First-principles data

tetragonal rutile tin dioxide, point defect As<sub>O</sub>, +3 charge state, As relaxes to an interstitial-like position next to the vacated site | r²SCAN | off-centre shift of arsenic relative to the lattice site: 1.27 Å